{"compound": "Si-O bond breaking by H3PO4(aq) in SiO2 modeled as a Si(OH)3-OSiH3 cluster", "system": "extra explicit waters: 3, etchant: 1 M, mechanism: associative", "method": "LC-ωPBE-D3(BJ)/SMD//B3LYP-D4", "remark": "this method missed its lab check", "maximum Gibbs energy rise from the reactants or any minimum to a later transition state at 25 °C [kJ/mol]": 70.4, "log10 of the per-bond transition state theory rate in s⁻¹ at 25 °C in 1 M etchant": 0.5}
{"compound": "hydroxylated α-cristobalite SiO2(101) with 4.9 single silanols per nm²", "system": "reaction Hf-O-H* + AlMe3 → Hf-O-AlMe2* + CH4 (next cycle's ligand exchange; following O-H* + HfCl4 → O-HfCl3* + HCl and then O-HfCl3* + H2O → O-HfCl2(OH)* + HCl and then O-HfCl2(OH)* + H2O → O-HfCl(OH)2* + HCl and then O-HfCl(OH)2* + H2O → O-Hf(OH)3* + HCl; the grafted Hf is bonded to one O and one OH of the surface), 1.63 nm² supercell", "method": "transition-state theory on r2SCAN+rVV10", "remark": "this method missed its lab check on barriers", "log10 of the rate constant in s⁻¹ from the adsorbed state at 100 °C": 4.8, "log10 of the rate constant in s⁻¹ from the adsorbed state at 200 °C": 6.5, "log10 of the rate constant in s⁻¹ from the adsorbed state at 300 °C": 7.6, "log10 of the rate constant in s⁻¹ from the adsorbed state at 400 °C": 8.4}
{"compound": "4H-carborundum", "system": "Ge_Si–V_C, 4H polytype, charge +1, spin 1/2, on the hexagonal site of Si and the quasi-cubic site of C, about Cs symmetry, nucleus: Si with 3 C at 1.84 to 1.89 Å, 3.27 Å from the atom with the most spin", "method": "hybrid DFT (HSE06)", "remark": "the isotropic part lacks core polarization", "eigenvalue of A(²⁹Si) closest to zero [MHz]": -72.9, "²⁹Si principal hyperfine coupling constant (intermediate in magnitude) [MHz]": -74.9, "largest-magnitude principal value of the ²⁹Si hyperfine tensor [MHz]": -115}
{"compound": "SiHCl2 adsorbed on the Ni (111) facet", "method": "rev-vdW-DF2", "remark": "some starts fell apart, so it may be short-lived", "q_ads (Bader) [e]": -0.03, "Δφ on adsorption at 0.85 nm² per adsorbate [eV]": -0.20, "highest harmonic wavenumber of the adsorbate [cm-1]": 2127}
{"compound": "the gas-phase dissociative electron attachment e⁻ + MoBr(CO) → MoBr⁻ + CO", "method": "ωB97M-V//ωB97X-D3(BJ)", "remark": "not checked against measurements", "thermochemical onset at 0 K [eV]": 0.06}
{"compound": "a-InGaZnO4 at a low density of 5.24 g/cm³", "system": "O atom (neighbours Ga at 1.83 Å (which has 4 O), Zn at 1.91 Å (3 O), In at 2.14 Å (6 O)), defect-free, melt-quenched sample 3, broadened by 1 eV, energy scale aligned to the experimental peak of ZnO", "method": "r2SCAN with half a core hole", "remark": "not checked against measurements; a learned potential made the glass", "σ_peak (O K-edge absorption, 1st of 4 peaks) [Mb]": 1.09, "O K-edge XAS peak cross-section (peak 2 of 4) [Mb]": 0.96, "photoabsorption cross-section σ at the 3rd of 4 O K-edge peaks [Mb]": 1.00, "O K-edge XAS intensity at the top of peak 4 of 4 (as a cross section) [Mb]": 0.59}
{"compound": "Si at the Σ3 (111)[1-10] symmetric tilt grain boundary of bcc Mo", "system": "0.69 nm² per solute atom", "method": "DFT (r2SCAN)", "remark": "only its sign was checked against measurements", "Rice-Wang embrittlement energy per solute atom, signed negative for embrittlers and positive for cohesion enhancers, solute not redistributed after cleavage [eV]": 0.28, "areal change in separation energy caused by the solute, with no solute rearrangement to other sites on the fracture surface [J/m²]": 0.07}
{"compound": "RuAl(110) (clean surface)", "system": "surface Ru atom (bonded to 6 Al and 4 Ru, and to I of the adsorbate; 0.1 Å above the adsorbate-free surface's top heavy atom; one of 5 alike) beside reacted SiI4 (split into ISi (on Ru) and 3 × I (on Ru)), areal coverage of 1.00 per square nanometer", "method": "r2SCAN+rVV10", "remark": "other products may be lower", "min. Ru-Al bond distance [Å]": 2.53, "longest Ru–Al bond length [Å]": 2.62, "lower end of the Ru–Ru bond-length range [Å]": 2.87, "longest Ru–Ru bond length [Å]": 3.07, "Ru–I bond length to the adsorbate [Å]": 2.69}